Computed values

## β-Ga₂O₃, K replacing Ga, charge -1, spin 1/2, on the Ga site with 6 O at a mean 2.00 Å, about C1 symmetry, nucleus: Ga with 6 O at 1.95 to 2.08 Å, 2.08 Å from the atom with the most spin
r²SCAN on HSE06 geometries results
remark: this charge is never the stable one
⁶⁹Ga quadrupole coupling constant: -17.8 MHz
site spin magnetisation (Voronoi-cell integration): -0.005 electrons

## wurtzite GaN, K replacing Ga, charge 0, spin 1, about Cs symmetry, nucleus: Ga with 4 N at 1.92 to 1.94 Å, 1.94 Å from the atom with the most spin, mean of 2 alike
DD-PBE0 on HSE06 geometries results
⁶⁹Ga quadrupole coupling constant: 15.5 MHz
site spin magnetisation (Voronoi-cell integration): -0.007 electrons